{"compound": "reaction Ru(cymene)(chd)* → Ru(cyclo[CH2CHCHCHCHCH])(cymene)* + H* on Ru(10-15)", "system": "chd: 1,3-cyclohexadiene, cymene: p-cymene", "method": "rev-vdW-DF2", "remark": "this method missed its lab check; an adsorbate's ring lies on the surface, and has nearly left its metal", "Ea from the adsorbed reactant [eV]": 0.08}
{"compound": "HfO2", "space_group": "Pca21", "system": "Sc on Hf's site next to Ti on Hf's site, charge 0, spin 1/2, about C1 symmetry, nucleus: O with 1 Ti at 2.03 Å and 2 Hf at 2.08 to 2.16 Å, 2.56 Å from the atom with the most spin", "method": "DD-PBE0 on HSE06 geometries", "remark": "a lower, rearranged state exists; the electron may be partly the host's own", "¹⁷O A_iso [MHz]": -9.74, "axial component of the ¹⁷O hyperfine tensor, (A∥ − A_iso)/2 [MHz]": -12.1, "¹⁷O CQ [MHz]": -1.61, "Voronoi spin population of the atom [electrons]": 0.070}